Simulation summary

A neutral Fe vacancy defect (Vac_Fe) in Fe1 Ni1 Si2 Zr1 (I4̄m2, no. 119) (supercell size: 25 atoms) was studied in r2SCAN, where its average outward relaxation of the first-neighbor shell around the defect equals -0.138 angstrom and its largest displacement magnitude among host-lattice atoms equals 0.138 angstrom.

Within r2SCAN, a neutral Mo vacancy defect (Vac_Mo) (next to 6 Nb and 2 Ta) in ordered Ta₀.₂₅Nb₀.₇₅Mo (Pmmm, no. 47) (supercell size: 32 atoms) is found to have an average outward relaxation of the first-neighbor shell around the defect of -0.037 angstrom and a largest displacement magnitude among host-lattice atoms of 0.044 angstrom.

Within r2SCAN, a neutral Cu vacancy (site 1 of 3) in Cu6TaVTe8 (P-4m2) (32-atom cell) is found to have an average outward relaxation of the first-neighbor shell around the defect of -0.094 angstrom and a largest displacement magnitude among host-lattice atoms of 0.107 angstrom.

A neutral Ge vacancy defect (Vac_Ge) (site 2 of 7) in C1 Ge7 Si4 Sn4 (Pm, no. 6) (supercell size: 32 atoms) was studied in PBEsol, where its average outward relaxation of the first-neighbor shell around the defect equals -0.489 angstrom and its largest displacement magnitude among host-lattice atoms equals 2.015 angstrom.

Within r2SCAN, a neutral C antisite on the N site (C_N) (site 3 of 3) in C2 N3 V1 Zr4 (Imm2, no. 44) (supercell size: 30 atoms) is found to have an average outward relaxation of the first-neighbor shell around the defect of -0.015 angstrom and a largest displacement magnitude among host-lattice atoms of 0.026 angstrom.

Within r2SCAN, a neutral Mg vacancy in MgTiNi (P4/nmm) (24-atom cell) is found to have an average outward relaxation of the first-neighbor shell around the defect of 0.007 angstrom and a largest displacement magnitude among host-lattice atoms of 0.086 angstrom.

A neutral Si antisite on the Au site (Si_Au) in Au1 N2 Si1 Ti4 (P6̄m2, no. 187) (supercell size: 32 atoms) was studied in r2SCAN, where its average outward relaxation of the first-neighbor shell around the defect equals -0.007 angstrom and its largest displacement magnitude among host-lattice atoms equals 0.024 angstrom.

A neutral Mg vacancy (site 2 of 2) in Mg2HfSnO6 (R3) (40-atom cell) was studied in HSE06, where its average outward relaxation of the first-neighbor shell around the defect equals 0.212 angstrom and its largest displacement magnitude among host-lattice atoms equals 0.287 angstrom.

A neutral Al-on-Ga antisite (site 2 of 3) in Ga2AlP3 (P-4m2) (48-atom cell) was studied in r2SCAN, where its average outward relaxation of the first-neighbor shell around the defect equals 0.001 angstrom and its largest displacement magnitude among host-lattice atoms equals 0.004 angstrom.

A neutral Pd vacancy defect (Vac_Pd) (site 2 of 2) in In1 Nb12 Pd3 (Pmmm, no. 47) (supercell size: 32 atoms) was studied in r2SCAN, where its average outward relaxation of the first-neighbor shell around the defect equals -0.048 angstrom and its largest displacement magnitude among host-lattice atoms equals 0.094 angstrom.

Within r2SCAN, a neutral Nb vacancy defect (Vac_Nb) (14-fold site) in Al1 Nb3 Ru4 (P4/mmm, no. 123) (supercell size: 32 atoms) is found to have an average outward relaxation of the first-neighbor shell around the defect of -0.103 angstrom and a largest displacement magnitude among host-lattice atoms of 0.218 angstrom.

Within PBEsol, a neutral S antisite on the Te site (S_Te) (site 2 of 3) in Ag2 Ba1 S1 Si1 Te3 (P1, no. 1) (supercell size: 32 atoms) is found to have an average outward relaxation of the first-neighbor shell around the defect of -0.024 angstrom and a largest displacement magnitude among host-lattice atoms of 0.183 angstrom.

A neutral Zn vacancy defect (Vac_Zn) (site 1 of 2) in O4 Rb2 Zn3 (C2/c, no. 15) (supercell size: 36 atoms) was studied in r2SCAN, where its average outward relaxation of the first-neighbor shell around the defect equals 0.408 angstrom and its largest displacement magnitude among host-lattice atoms equals 0.511 angstrom.

Within r2SCAN+D3(BJ), a neutral S vacancy defect (Vac_S) (site 7 of 8) in Hf2 S8 Sn1 Ta1 (P3m1, no. 156) (supercell size: 48 atoms) is found to have an average outward relaxation of the first-neighbor shell around the defect of 0.001 angstrom and a largest displacement magnitude among host-lattice atoms of 0.039 angstrom.

Within HSE06, a neutral Cr vacancy defect (Vac_Cr) in Ca2 Cr1 Nb1 O6 (P2₁/c, no. 14) (supercell size: 40 atoms) (remark: not the ground state) is found to have an average outward relaxation of the first-neighbor shell around the defect of 0.162 angstrom and a largest displacement magnitude among host-lattice atoms of 0.343 angstrom.

Within r2SCAN, a neutral Cu vacancy defect (Vac_Cu) (site 1 of 2) in Au1 Cu6 Ga1 (P6̄m2, no. 187) (supercell size: 24 atoms) is found to have an average outward relaxation of the first-neighbor shell around the defect of -0.019 angstrom and a largest displacement magnitude among host-lattice atoms of 0.085 angstrom.

Within r2SCAN, a neutral Pd vacancy defect (Vac_Pd) (site 3 of 4) in Hf1 Pd9 Sc2 (P4/mmm, no. 123) (supercell size: 24 atoms) is found to have an average outward relaxation of the first-neighbor shell around the defect of -0.022 angstrom and a largest displacement magnitude among host-lattice atoms of 0.038 angstrom.

A neutral N vacancy in Sc2VInN (P4/mmm) (30-atom cell) was studied in r2SCAN, where its average outward relaxation of the first-neighbor shell around the defect equals -0.076 angstrom and its largest displacement magnitude among host-lattice atoms equals 0.076 angstrom.

Within r2SCAN, a neutral vanadium vacancy defect (Va_V) in Al2 Ti1 V1 (P4/mmm, no. 123) (supercell size: 36 atoms) is found to have an average outward relaxation of the first-neighbor shell around the defect of 0.015 angstrom and a largest displacement magnitude among host-lattice atoms of 0.085 angstrom.

Within r2SCAN, a neutral Se vacancy defect (Vac_Se) (6-fold site) in Ba3 La3 Mg1 Se8 (R3̄m, no. 166) (supercell size: 30 atoms) is found to have an average outward relaxation of the first-neighbor shell around the defect of -0.028 angstrom and a largest displacement magnitude among host-lattice atoms of 0.051 angstrom.

Within r2SCAN, a neutral Ge antisite on the Sn site (Ge_Sn) (site 1 of 3) in Au3 Ba2 Ge1 Sn4 (P4̄m2, no. 115) (supercell size: 30 atoms) is found to have an average outward relaxation of the first-neighbor shell around the defect of -0.114 angstrom and a largest displacement magnitude among host-lattice atoms of 0.114 angstrom.

A neutral Cs vacancy defect (Vac_Cs) in Cd1 Cs2 F6 K1 (C2/m, no. 12) (supercell size: 30 atoms) was studied in PBEsol, where its average outward relaxation of the first-neighbor shell around the defect equals 0.166 angstrom and its largest displacement magnitude among host-lattice atoms equals 0.344 angstrom.

Within HSE06, a neutral Hg vacancy defect (Vac_Hg) in Br2 Hg1 O2 Sr2 (C2/m, no. 12) (supercell size: 28 atoms) is found to have an average outward relaxation of the first-neighbor shell around the defect of 0.159 angstrom and a largest displacement magnitude among host-lattice atoms of 0.159 angstrom.

A neutral Ir vacancy defect (Vac_Ir) in Ir1 P1 Te1 (P2₁3, no. 198) (supercell size: 24 atoms) was studied in r2SCAN, where its average outward relaxation of the first-neighbor shell around the defect equals 0.041 angstrom and its largest displacement magnitude among host-lattice atoms equals 0.191 angstrom.

Within r2SCAN, a neutral Sr vacancy defect (Vac_Sr) (14-fold site) in Au4 Mg4 Sr3 (Immm, no. 71) (supercell size: 33 atoms) is found to have an average outward relaxation of the first-neighbor shell around the defect of 0.002 angstrom and a largest displacement magnitude among host-lattice atoms of 0.120 angstrom.

A neutral Cd vacancy defect (Vac_Cd) (site 1 of 6) in Cd6 S5 Te1 (Cm, no. 8) (supercell size: 36 atoms) was studied in r2SCAN, where its average outward relaxation of the first-neighbor shell around the defect equals -0.058 angstrom and its largest displacement magnitude among host-lattice atoms equals 0.202 angstrom.

A neutral As vacancy defect (Vac_As) (next to 1 Al and 3 Ga) in Al1 As2 Ga2 N1 (Cm, no. 8) (supercell size: 36 atoms) was studied in r2SCAN, where its average outward relaxation of the first-neighbor shell around the defect equals -0.148 angstrom and its largest displacement magnitude among host-lattice atoms equals 0.412 angstrom.

Within r2SCAN, a neutral Mo antisite on the Ta site (Mo_Ta) (site 3 of 4) in C7 Mo2 Nb1 Ta4 (Cm, no. 8) (supercell size: 42 atoms) is found to have an average outward relaxation of the first-neighbor shell around the defect of 0.030 angstrom and a largest displacement magnitude among host-lattice atoms of 0.157 angstrom.

A neutral Rh vacancy defect (Vac_Rh) in Hf1 Ir1 Rh1 Sc1 (F4̄3m, no. 216) (supercell size: 32 atoms) was studied in r2SCAN, where its average outward relaxation of the first-neighbor shell around the defect equals -0.048 angstrom and its largest displacement magnitude among host-lattice atoms equals 0.059 angstrom.

Within r2SCAN+D3(BJ), a neutral Te antisite on the Sn site (Te_Sn) in S2 Sn1 Te2 Zr1 (P3̄m1, no. 164) (supercell size: 24 atoms) is found to have an average outward relaxation of the first-neighbor shell around the defect of 0.053 angstrom and a largest displacement magnitude among host-lattice atoms of 0.057 angstrom.

A neutral Cu vacancy defect (Vac_Cu) in Cu3 Gd3 Sb4 (I4̄3d, no. 220) (supercell size: 40 atoms) was studied in PBEsol, where its average outward relaxation of the first-neighbor shell around the defect equals -0.067 angstrom and its largest displacement magnitude among host-lattice atoms equals 0.145 angstrom.

Within r2SCAN, a neutral Hg vacancy defect (Vac_Hg) (site 1 of 2) in Cd1 Hg2 S6 Zn3 (P3m1, no. 156) (supercell size: 48 atoms) is found to have an average outward relaxation of the first-neighbor shell around the defect of -0.222 angstrom and a largest displacement magnitude among host-lattice atoms of 0.246 angstrom.